Simulation summary

Formula, System, Functional, Remark, Result
bare Cu(100), "ordered monolayer of the phosphonic acid C4H11O3P (R-PO(OH)2 → RPO3* + H2, R = butyl), 3.94 molecules per nm², 1 per cell", BEEF-vdW on rev-vdW-DF2 geometries, not checked against measurements, "reaction energy per molecule (from the uncoated surface and the gas, negative if favourable) -1.09 eV; work function of the uncoated surface 4.73 eV"
bare (101) surface of anatase TiO2, "ordered monolayer of the phosphonic acid C12H11O3P (R-PO(OH)2 → RPO3H* + H*, R = biphenyl-4-yl, H* on a surface anion), 3.45 molecules per nm², 2 per cell", optB88-vdW on rev-vdW-DF2 geometries, not checked against measurements, "reaction energy per molecule (from the uncoated surface and the gas, negative if favourable) -3.19 eV"
pristine (110) facet of W, "ordered monolayer of the amine C8H19N (R-NH2 → RNH2*, R = octyl), 4.72 molecules per nm², 1 per cell", r2SCAN+rVV10 on rev-vdW-DF2 geometries, not checked against measurements, "reaction energy per molecule (from the uncoated surface and the gas, negative if favourable) -1.76 eV; work function of the uncoated surface 5.02 eV"
clean α-Al2O3(0001) surface, "ordered monolayer of the thiol C6H6S (R-SH → RS* + H*, R = phenyl, H* on a surface anion), 2.56 molecules per nm², 1 per cell", BEEF-vdW on rev-vdW-DF2 geometries, not checked against measurements, "reaction energy per molecule (from the uncoated surface and the gas, negative if favourable) -1.77 eV"
pristine (110) facet of Mo, "ordered monolayer of the carboxylic acid C11H5F17O2 (R-COOH → RCOO* + ½ H2, R = 1H,1H,2H,2H-perfluorodecyl), 3.58 molecules per nm², 1 per cell", optB88-vdW on rev-vdW-DF2 geometries, "not checked against measurements; a carboxylate has bent over, and binds through its carbon too", "reaction energy per molecule (from the uncoated surface and the gas, negative if favourable) -3.41 eV"
clean (-111) surface of monoclinic HfO2, "ordered monolayer of the thiol C7H8S (R-SH → RS* + H*, R = benzyl, H* on a surface anion), 4.58 molecules per nm², 2 per cell", rev-vdW-DF2, "not checked against measurements; protons moved, so the layer isn't quite the equation's product", "reaction energy per molecule (from the uncoated surface and the gas, negative if favourable) -1.54 eV; reaction energy per area (from the uncoated surface and the gas, negative if favourable) -7.0 eV/nm²"
clean (001) surface of monoclinic WO3, "ordered monolayer of the thiol C11H24S (R-SH → RS* + H*, R = undecyl, H* on a surface anion), 1.84 molecules per nm², 1 per cell", BEEF-vdW on rev-vdW-DF2 geometries, "not checked against measurements; protons moved, so the layer isn't quite the equation's product", "reaction energy per molecule (from the uncoated surface and the gas, negative if favourable) -1.21 eV"